(111)-oriented Fe₂Rh₆B surface in Fm3̄m, film thickness 8.9 Å / r2SCAN / work function 5.11 eV
Ca3Mg3In2Ga, (10-10) film, about 14 Å thick (on the ordered crystal's own axes), with Li for the outermost Ca / HSE06 / work function 3.48 eV
(100)-oriented BaAg₄Sb₂ surface in P4₂/mnm, film thickness 8.5 Å / HSE06 / work function 4.15 eV
(110)-oriented Ti₂CoCu surface in Fm3̄m, film thickness 8.4 Å / HSE06 / work function 4.24 eV
(101̄0)-oriented IrRhPd surface in P3̄m1, film thickness 7.0 Å / BEEF-vdW / work function 5.29 eV
Hf2Sn3Se10 in C2/m, sheet, 2 layers / rVV10 / work function 6.02 eV
CuZnBi, nanosheet / HSE06 / work function 4.12 eV
MgLaNiAl in Cmc21, (110) surface, 7.9 Å film / PBEsol / work function 4.02 eV